First-principles data

At the RPBE level, S at the asymmetric 70° grain boundary (10 -6 -4 1)/(8 -6 -2 -9) in hcp Ru (lowest arrangement found, 7.94 solute atoms per nm²) (remark: not checked against measurements; the solute changed the boundary's structure; a lower structure may exist) shows an average E_seg per solute atom with respect to the preferred site in bulk Ru, negative if bound of -2.74 eV.